Computed values

- CsOsO4 (Pbcn), (111) surface: r2SCAN+rVV10 (remark: perhaps lowered by a distortion) specific surface energy 0.15 J m-2
- Li8GeO6 (P63cm), (0001) surface: r²SCAN (remark: may be polar) specific surface energy 0.71 J m-2
- Ba4Zn3Al4Si16(2 1 0) surface (P-43n): r²SCAN specific surface energy 0.89 J m-2
- Hf5Si3N(10-11) surface (P63/mcm): PBEsol specific surface energy 2.31 J m-2
- LaYI2Cl4 (R32), (0001) surface: r²SCAN specific surface energy 0.01 J m-2
- Pt8Ge(0001) surface (P-31m): r²SCAN specific surface energy 1.45 J m-2
- TaPt5Be(1 1 1) surface (P4/mmm): r²SCAN specific surface energy 2.20 J m-2
- FeSn2(1 1 2) surface (I4/mcm): r²SCAN specific surface energy 0.82 J m-2
- In2Sn2O7(2 1 1) surface (Fd-3m): r²SCAN specific surface energy 1.49 J m-2
- Ca3(PO4)2(1 1 1) surface (P21/c): r²SCAN specific surface energy 0.71 J m-2
- SrB2C2(1 0 3) surface (I4/mcm): r²SCAN (remark: may be polar) specific surface energy 1.40 J m-2
- K2PtTe2(1 3 0) surface (Immm): r2SCAN+rVV10 specific surface energy 0.43 J m-2